First-principles data

With PBEsol on HSE06 geometries, we obtain for interstitial H (charge +1; 2.4 Å into the GaN from the interface at the Ga face (0001) of GaN; nearest its centre are H at 0.0 Å, N at 1.0 Å and Ga at 2.0 Å) in a stack of epitaxial Al0.25Ga0.75N constrained to the in-plane lattice of its GaN(0001) substrate (remark: atoms' shifts narrowly missed their lab check; one small model of the interface; the alloy is an ordered stand-in) a mean defect-induced chemical shift of the nitrogen 1s binding energy (initial state, 4 atoms at 3.3 Å from the defect centre) of 0.31 eV and a mean defect-induced chemical shift of the gallium 2p binding energy (initial state, 2 atoms at 3.3 Å from the defect centre) of 0.33 eV. With PBEsol on r2SCAN geometries, we obtain for Mg on Zr's site (3.2 Å into the monoclinic ZrO2(010) from the electrode's outer plane; nearest its centre are Mg at 0.0 Å, O at 2.0 Å and O at 2.0 Å) in a stack of monoclinic ZrO2(010) between TiN(001) electrodes with 5.5 more O per nm² (remark: atoms' shifts narrowly missed their lab check; one small model of the interface; includes a wider rearrangement of the stack) a defect-induced N 1s core-level binding-energy shift without final-state effects, for an individual atom 3.5 Å from the defect centre of -0.24 eV, a defect-induced Zr 3d core-level binding-energy shift without final-state effects, for an individual atom 3.6 Å from the defect centre of -0.17 eV and a defect-induced O 1s core-level binding-energy shift without final-state effects, for an individual atom 3.6 Å from the defect centre of -0.08 eV. Calculations on an N vacancy (charge +3; 4.0 Å into the Al0.25Ga0.75N from the interface at the Ga face (0001) of Al0.25Ga0.75N; nearest its centre are Al at 2.4 Å, Ga at 2.4 Å and Al at 2.4 Å) in a stack of Al2O3 on Al0.25Ga0.75N(0001) with PBEsol on HSE06 geometries (remark: atoms' shifts narrowly missed their lab check; one small model of the interface; the glass has partly ordered) yield an initial-state ΔBE(N 1s) due to the defect (single atom, higher ΔBE of 2 site types 3.3 Å from defect center) of 1.43 eV. Calculations on an N vacancy (charge +1; 4.0 Å into the amorphous Si3N4 from the interface at the N face (000-1) of Al0.25Ga0.75N; nearest its centre are Si at 1.3 Å, N at 2.1 Å and Si at 2.2 Å) in a stack of Si3N4/Al0.25Ga0.75N (polar faces) with PBEsol on HSE06 geometries (remark: atoms' shifts narrowly missed their lab check; one small model of the interface) yield a defect-induced N 1s core-level binding-energy shift without final-state effects, for an individual atom 3.2 Å from the defect centre of 0.62 eV, a defect-induced Si 2p core-level binding-energy shift without final-state effects, for an individual atom 3.2 Å from the defect centre of 0.30 eV, a defect-induced Si 2p core-level binding-energy shift without final-state effects, for an individual atom 3.3 Å from the defect centre of 0.31 eV and a defect-induced Si 2p core-level binding-energy shift without final-state effects, for an individual atom 3.4 Å from the defect centre of 1.05 eV.